Calculated properties

InSbO4 in P4/m / r2SCAN, with faces that a learned potential relaxed and DFT didn't / energy of formation of a 5 nm nanocrystal based on surface slabs optimised with an ML potential instead of DFT: -1.503 eV per atom
tricalcium silicate in P63mc / r2SCAN meta-GGA / K0: 105 GPa
TlMg4Te30O65 in P1 / HSE06 hybrid DFT / calculated band gap with SOC: 2.41 eV
Cu16Cd8Si7PoTe32 in P-42m / HSEsol / crystallographic density Dx: 5.99 g/cm^3 / ΔE vs. competing phases: 14 meV atom⁻¹
Zn8FeGa3O9N3 in P1 / r2SCAN meta-GGA / shear modulus μ: 53 GPa / modulus of elasticity: 142 GPa
actinium sulfide in I-42d / HSE06 hybrid DFT / formation energy from the elements: -2.42 eV per atom
ScBr2 in P-3m1 / r2SCAN+D4 / highest magnetic moment on any atom: 0.25 Bohr magnetons / net magnetization: 0.00 T / magnitude of the spin polarization at the Fermi level: 0.00 % / energetic preference for ferromagnetism over the lowest-lying alternative ordering: -6 meV per magnetic atom
(20-21) Fe3GaGe2 surface in P6/mmm / r2SCAN meta-GGA / workfunction: 4.47 eV
GaNbSi22O48 in C2 / r2SCAN+rVV10 / self-trapping energy EST for electrons: 1.05 eV / separation between the self-trapped electron level and the bottom of the conduction band: 2.11 eV
CaNi2Si2 in I4/mmm / r2SCAN meta-GGA / crystallographic density Dx: 4.69 g/cm^3 / ΔE vs. competing phases: -39 meV atom⁻¹ / E_coh: 4.80 eV per atom / electronic DOS g(EF): 0.54 per eV per atom
CsLa4InTe4 in P2/m / r2SCAN+rVV10 / magnetic moment: 0.00 μB per atom
PdReN2 in P63/mmc / r2SCAN meta-GGA / K0: 291 GPa
Mn4Co4Ni4GeSi3 in Cmmm, neutral Co vacancy, Co-rich / r2SCAN meta-GGA / formation enthalpy: 0.69 eV
GdBi7MnGe7Te20 in Cm / r2SCAN+rVV10 / crystallographic density Dx: 7.02 g/cm^3 / ΔE vs. competing phases: 40 meV atom⁻¹ / E_coh: 3.16 eV per atom
RbYHf2O6 in P21/m / r2SCAN+rVV10 / crystallographic density Dx: 7.86 g/cm^3 / ΔE vs. competing phases: -2 meV atom⁻¹ / E_coh: 7.14 eV per atom
BiAsO4 in C2/c / r2SCAN meta-GGA / calculated minimum direct energy gap: 2.80 eV / calculated band gap with SOC: 2.58 eV
CuZn5S5Cl in Pmc21 / r2SCAN+rVV10 / Wulff-averaged surface energy: 0.37 J/m^2 / area fraction of the dominant facet family in the Wulff shape: 63 % / equilibrium morphology flatness: 2.89 / energy of formation for a particle 5 nanometres in size: -0.824 eV per atom
Mn6GeSi in P4/mmm / r2SCAN meta-GGA / shear modulus μ: 93 GPa / modulus of elasticity: 228 GPa
(021) CaLa4O6 surface in C2/m / r2SCAN meta-GGA / workfunction: 2.71 eV
Pb3In2Te3I2 in Cmcm, (011) surface / r2SCAN meta-GGA / E_surf: 0.08 J/m^2
Nb2MoCN2 in P-6m2 / r2SCAN meta-GGA / volume per atom: 10.7 Å³ per atom
InHf2GeTe2 in P-3m1 / r2SCAN+rVV10 / formation energy from the elements: -0.68 eV per atom
ordered CdTe0.75S0.25 in I-42m / r2SCAN meta-GGA / K0: 44 GPa
Fe7Co16BeSn7P in I4mm / r2SCAN meta-GGA / K0: 184 GPa